PBE predicts that spinel cadmium indate (remark: doubtful) has an average high-frequency dielectric constant of 5.258 and a mean long-wavelength refractive index of 2.293.